Crystal & Case & Method & Remark & log10(net TOF / s⁻¹) at 150 °C, without competing reactions & log10(net TOF / s⁻¹) at 250 °C, without competing reactions & log10(net TOF / s⁻¹) at 350 °C, without competing reactions \\
\hline
amorphous SiO₂ with 4.1 OH/nm² & reaction O-H* + HfCp(NMe2)3 → O-Hf(C5H5)(NMe2)2* + HNMe2 (HfCp(NMe2)3 = (cyclopentadienyl)tris(dimethylamido)hafnium) at a full inhibitor layer of butanoic acid (bound by nPrCOOH + OH* → C4H7O2* + H2O; 3.4 per nm²), less one molecule per cell,, 1.45 nm² supercell, gas pressure 10 Pa & transition-state theory on rev-vdW-DF2//r2SCAN+rVV10 & not checked against measurements; from a constrained structure, not a true saddle; one patch of a glass that a learned potential made; the separated products may be too high; the slab has a lower form; with estimated vibrations & 4.1 & 4.1 & 3.8 \\